According to r2SCAN+rVV10, La-substituted wurtzite GaN (16.7% cation-site substitution) (film orientation (0001), -3% biaxial strain, single quasi-random Ga40La8N48 supercell, mono-domain) has a frozen-ion piezoelectric stress coefficient e33 of -1.10 C/m2, an ionic contribution to the piezoelectric coefficient e33 of 1.59 C/m2 and a clamped-ion elastic constant C33 of 405 GPa. According to r2SCAN+rVV10, polar orthorhombic (Pca21) HfO2 with Ce on 6.25% of the cation sites (stress-free, one quasi-random Hf30Ce2O64 cell, single domain, axis 1 the long one and 3 along the polarization as counted from fluorite) has a frozen-ion piezoelectric stress coefficient e33 of 0.63 C/m2, an ionic contribution to the piezoelectric coefficient e33 of -2.12 C/m2 and a clamped-ion elastic constant C33 of 445 GPa.